MgCdZn2O4 (space group I-4m2, No. 119)
functional: LDA (VWN)
remark: doubtful: the gap is so narrow that the bands may be inverted
orientationally averaged effective hole mass (harmonic average): 0.678 m_e

Na6S2Se (space group I4/mmm, No. 139)
functional: DFT (r2SCAN)
remark: doubtful
orientationally averaged effective hole mass (harmonic average): 1.856 m_e

Cd2Zn5Te7 (space group R3m, No. 160)
functional: DFT (r2SCAN)
orientationally averaged effective hole mass (harmonic average): 0.309 m_e

MgGe2O5 (space group Cmcm, No. 63)
functional: DFT-PBEsol
remark: doubtful
orientationally averaged effective hole mass (harmonic average): 2.143 m_e

Rb3KSe2 (space group P-4m2)
functional: SCAN
orientationally averaged effective hole mass (harmonic average): 2.626 m_e

LaGa6AlN8 (space group P-42m, No. 111)
functional: DFT-PBEsol
orientationally averaged effective hole mass (harmonic average): 1.274 m_e
arithmetic mean of the Voigt and Reuss shear moduli: 61.25 GPa
E_VRH: 163.7 GPa
C11: 234.2 GPa
C12: 132.7 GPa

Al3GaP2AsSb (space group Pmm2)
functional: DFT (r2SCAN)
remark: doubtful
orientationally averaged effective hole mass (harmonic average): 0.372 m_e

Al2Ga3N3O3 (space group Pmm2, No. 25)
functional: hybrid DFT (HSE06)
remark: doubtful
orientationally averaged effective hole mass (harmonic average): 2.269 m_e

Cd3Hg2S3Se2 (space group R3m, No. 160)
functional: DFT (r2SCAN)
orientationally averaged effective hole mass (harmonic average): 0.124 m_e

K2MnCl5Br (space group I4mm, No. 107)
functional: DFT-PBEsol
remark: doubtful
orientationally averaged effective hole mass (harmonic average): 1.112 m_e

LiTiRhSn (space group F-43m, No. 216)
functional: WC
remark: doubtful
orientationally averaged effective hole mass (harmonic average): 1.049 m_e

Cd2Hg2ZnS5 (space group I-4m2)
functional: DFT-PBEsol
orientationally averaged effective hole mass (harmonic average): 0.157 m_e
arithmetic mean of the Voigt and Reuss shear moduli: 19.04 GPa
E_VRH: 51.96 GPa
C11: 95.15 GPa
C12: 38.81 GPa